Computed values

A15 Ta3Au, (110) plane strained biaxially by -1.5%
functional: DFT (PBEsol)
volumetric mass density: 17.96 g/cm3
average nearest-neighbor distance ⟨d_NN⟩: 2.644 Å
shortest center-to-vertex distance in the Au coordination polyhedron: 2.862 Å
maximum distance from Au to its first-shell neighbors: 2.908 Å
lattice strain perpendicular to the (110) planes: 1.677 %

orthorhombic Gd6Ni2Ga (Immm)
functional: PBE+U
maximum local spin moment: 7.020 Bohr magnetons

trigonal Mn2SbBr (P3m1)
functional: rVV10
E_form: 0.03 eV/atom

trigonal WSnS4 (P3m1)
functional: DFT-LDA
average DOS within approximately ±0.2 eV of the Fermi level: 0.231 states/eV per atom

orthorhombic YTaO4 (Cmmm)
functional: DFT (PBE)
remark: doubtful
electron band mass: 0.90 m_0

orthorhombic HfTa3CN3 (Amm2)
functional: PET-OMat-S (machine-learned potential)
E_form: -1.10 eV/atom

ScAsSe2Te, 2D slab
functional: DFT (PBEsol)
remark: doubtful
EA: 4.25 eV

CdI2-type IrTe2, (11-20) plane strained biaxially by -0.75%
functional: r2SCAN+D3(BJ)
length of lattice vector a: 3.922 Å
length of lattice vector c: 5.368 Å
volumetric mass density: 10.32 g/cm3
average nearest-neighbor distance ⟨d_NN⟩: 2.650 Å
shortest center-to-vertex distance in the Te coordination polyhedron: 2.650 Å
maximum distance from Te to its first-shell neighbors: 2.652 Å
experimental value: unstrained IrTe2 (CdI2 type, P-3m1): a = 3.93 Å; unstrained IrTe2 (P-3m1): density = 10.3 g/cm³ (X-ray density)

hexagonal TaP (P-6m2)
functional: LDA+SOC
average DOS within approximately ±0.2 eV of the Fermi level: 0.144 states/eV per atom

graphite (C) (P63/mmc), (0001) plane strained biaxially by -0.5%
functional: DFT-LDA
lowest ω_opt(Γ) (< 0 if imaginary): 44.47 cm⁻¹

tetragonal Cu2FeTiSe4 (I-42m)
functional: DFT-LDA
magnetic moment per atom: 0.00 μB per atom

orthorhombic AlCoPtNi (Pmmm), +2% uniaxial deformation along [001], cell otherwise fixed
functional: DFT-LDA
magnetic moment per atom: 0.41 μB per atom

orthorhombic Ge2ZrSiO6 (Pmm2), cell parameters taken from Ge2ZrTiO6
functional: DFT (PBEsol)
average nearest-neighbor distance ⟨d_NN⟩: 1.863 Å
mean radius of the first coordination shell around the silicon site: 1.606 Å

Ti2CrN3 (P-3m1)
functional: DFT-LDA
magnetic moment per atom: 0.35 μB per atom

monoclinic ZrTa7C8 (P2/m)
functional: DFT-LDA
average DOS within approximately ±0.4 eV of the Fermi level: 0.319 states/eV per atom

monoclinic PbCdS2 (Cm), uniaxially strained by -1.5% along [001]
functional: DFT (PBE)
length of lattice vector a: 21.17 Å
b-axis length: 4.090 Å
length of lattice vector c: 6.942 Å
volumetric mass density: 6.728 g/cm3
average nearest-neighbor distance ⟨d_NN⟩: 2.796 Å
shortest center-to-vertex distance in the Pb coordination polyhedron: 2.907 Å

tetragonal La2Pd3IrGa4 (P4mm)
functional: PET-MAD-S 1.6 (machine-learned potential)
bulk modulus B_0: 103 GPa

tetragonal Sr2NbZrO6 (P4/mmm), under 2 GPa pressure
functional: DFT (PBEsol)
V/N: 13.4 A^3/atom

WMoS2Se2 (Pm)
functional: PBE+D3(BJ)
shortest center-to-vertex distance in the S coordination polyhedron: 2.402 Å
maximum distance from S to its first-shell neighbors: 2.408 Å

rhombohedral CdHgS2 (R3m)
functional: DFT (PBEsol)
V/N: 25.1 A^3/atom

tetragonal Eu2RhIn6Pb2 (P4/mmm)
functional: PBE+U
E_form: -0.36 eV/atom

PbZnS2 (P-6m2)
functional: HSE06 hybrid DFT
theoretical lowest direct bandgap: 1.007 eV

rhombohedral Al2PAs (R3m), under 4 GPa pressure
functional: DFT (PBE)
length of lattice vector a: 3.907 Å
length of lattice vector c: 19.15 Å
volumetric mass density: 3.146 g/cm3
average nearest-neighbor distance ⟨d_NN⟩: 2.372 Å
shortest center-to-vertex distance in the Al coordination polyhedron: 2.351 Å
maximum distance from Al to its first-shell neighbors: 2.435 Å

4H-ZnSe (P63mc)
functional: HSE06@PBE
theoretical VBM–CBM gap: 2.40 eV
experimental value: ZnSe (F-43m): band gap = 2.7 eV (p-type)

trigonal GeBi2Sb2Se7 (P-3m1)
functional: DFT-LDA
remark: doubtful: it includes the strain energy of another functional's geometry
E_form: -0.28 eV/atom

Sn4S5Te2Se, 2D slab
functional: DFT (PBE)
length of lattice vector a: 3.810 Å
b-axis length: 13.23 Å
average nearest-neighbor distance ⟨d_NN⟩: 2.668 Å
thickness between the outermost atoms: 3.575 Å
shortest center-to-vertex distance in the S coordination polyhedron: 2.587 Å
maximum distance from S to its first-shell neighbors: 2.649 Å

monoclinic SnGeTe2 (Cm), -1.5% biaxial strain in (100), no Poisson relaxation
functional: PET-OMAD-S (machine-learned potential)
E_strain: 3.917 meV per atom
mean biaxial stress (tension positive): -1.421 GPa

Sr2RuNbO6 (P4/mmm), at 1.5 GPa
functional: DFT (PBEsol)
magnetic moment per atom: 0.01 μB per atom

orthorhombic Cu2MnInF7 (Imma)
functional: PBE+U
length of lattice vector a: 7.991 Å
b-axis length: 11.04 Å
length of lattice vector c: 7.251 Å

monoclinic In2Al2NAs3 (Pm), uniaxially strained by +2.4% along [100]
functional: DFT-LDA
maximum distance from As to its first-shell neighbors: 2.640 Å
mean lateral strain ε_lat: -0.806 %

GeSi3O8 (C2/m), on the lattice of SnSi3O8
functional: r2SCAN meta-GGA
theoretical VBM–CBM gap: 3.18 eV

Ba2SrTi3O9 (Pm), -1.6% biaxial strain in the (001) plane
functional: PET-MAD-S 1.6 (machine-learned potential)
V/N: 12.5 A^3/atom